Simulation summary

formula & space group & functional & remark & ΔE (vs. P3̄m1 phase) [meV/atom] \\
\hline
ordered Si₀.₅Sn₀.₅ & P6₃/mmc & GFN1-xTB (tight binding) & - & -123.4 \\
Na₂NiO₂ & P2₁/m & r²SCAN & doubtful: it includes the strain energy of another functional's geometry & -229.9 \\
BiSe & P63mc & r²SCAN+D4 & doubtful: it includes the strain energy of another functional's geometry & 359.3 \\